amorphous InGaZnO4, O atom (neighbours Ga at 2.03 Å (which has 5 O), Ga at 2.07 Å (5 O), In at 2.08 Å (5 O), In at 2.20 Å (6 O); 2.53 Å from the defect) at an O vacancy holding two H (charge +1; as two H on metals; the missing O was bonded to 3 In and 1 Zn; nearest metals Zn at 1.7 Å, In at 2.3 Å, In at 2.3 Å, In at 2.5 Å and Zn at 3.0 Å) by HSE06 on r2SCAN geometries (remark: a learned potential made the glass; the structure isn't a minimum in HSE06; this form is never the stable one in HSE06) → net s spin on the atom (in its PAW sphere) 0.002 electrons, net p spin on the atom (in its PAW sphere) 0.052 electrons